{"formula": "GaCl₃ adsorbed on the bare (110) facet of Mo", "case": "coverage 0.89 per nm², reacted: split into Ga (on Mo) and 3 × Cl (on Mo), 3 Ga-Cl bonds opened", "xc": "rev-vdW-DF2", "shortest adsorbate–surface Ga–Mo distance [Å]": 2.54}